Simulation summary

Fe10O11 (space group P-1) | r2SCAN+U | bulk modulus: 167 GPa
CaAuGaAl2 (space group I4mm) | r2SCAN | bulk modulus: 82 GPa
Sr2Zn3(PO4)2(TeO3)2 (space group P21/c) | r2SCAN | bulk modulus: 71 GPa
CaNi2Zn2 (space group I4/mmm) | r2SCAN | bulk modulus: 86 GPa
LiSi (space group I41/a) | r2SCAN | bulk modulus: 56 GPa
Ti6Sn2Si (space group P-62m) | r2SCAN | bulk modulus: 121 GPa
beta-AgBiSe2 | r2SCAN | bulk modulus: 61 GPa
Y3AuIn2 (space group P4/mmm) | r2SCAN | bulk modulus: 70 GPa
CaLaMnSnO6 (space group P1) | r2SCAN+U | bulk modulus: 156 GPa
CaIr4Ge2 (space group P42/mnm) | r2SCAN | bulk modulus: 198 GPa
In7GaP8 (space group F-43m) | r2SCAN+rVV10 | bulk modulus: 72 GPa
C28H28CuN14 (space group P-1) | r2SCAN+rVV10 | bulk modulus: 16 GPa
SrCaZnSbAs (space group Cmc21) | r2SCAN+rVV10 | bulk modulus: 46 GPa
Cu5Au (space group Cmmm) | r2SCAN | bulk modulus: 161 GPa
NbVAl (space group Imma) | r2SCAN | bulk modulus: 153 GPa
In6AsO12 (space group R-3) | r2SCAN | bulk modulus: 126 GPa
BaAg3In4 (space group P4/mmm) | r2SCAN | bulk modulus: 52 GPa
CaCu2O4 (space group Pmna) | r2SCAN | bulk modulus: 90 GPa
Ti3Ta3Ir2 (space group R32) | r2SCAN | bulk modulus: 220 GPa
ScGa2 (space group Imma) | r2SCAN | bulk modulus: 90 GPa
LaYNi2Si2 (space group P-3m1) | r2SCAN | bulk modulus: 104 GPa
Mg3ZnSe4 (space group P-43m) | r2SCAN+rVV10 | bulk modulus: 54 GPa
CaSn(PO4)2 (space group C2/c) | r2SCAN | bulk modulus: 77 GPa
L12 NbRu3 | r2SCAN | bulk modulus: 288 GPa